First-principles data

Compound  Symmetry  measured  Method  Remark  Bulk modulus B0 [GPa]
BAlAsSb  #160  -  PBE+D3  -  77
YScN2  P4/mmm  -  MACE-MPA-0 (machine-learned potential)  -  184
Cd2STe  #166  -  LDA  -  72
W-Nb compound WNb6  #69  -  PET-OMat-S (machine-learned potential)  -  182
PdNiGeSi  Pm  -  SevenNet-0 (machine-learned potential)  -  149
Sn3Ge5Si4  P3m1  -  PET-MAD-S 1.6 (machine-learned potential)  -  62
W2SeTe3  #156  -  PBE+D3(BJ)  -  51
cesium gold gallium iodide Cs2AuGaI6  #123  -  MACE-MPA-0 (machine-learned potential)  -  17
scandium yttrium aluminum nitride Sc2Y2AlN5  #12  -  MACE-MPA-0+D3(BJ) (machine-learned potential)  -  185
In5P3As2  #119  -  LDA  -  66
Ba-Hf-Zn compound BaHfZn2  #123  -  SevenNet-l3i5 (machine-learned potential)  doubtful: it relaxed to a cell whose proportions differ from the given one's by over 8%  44
CdZnS2  P-4m2  -  PBEsol  -  70
MnZrO3  R3c  -  rigid-ion Morse (force field)  -  177
Ga4In4As3Sb5  #25  -  PET-OMat-S (machine-learned potential)  -  44
lanthanum cobalt iodide La2Co2I  #187  -  PET-OMat-S (machine-learned potential)  -  51
galena (PbS)  -  bulk modulus 52.8 GPa  PBE  -  53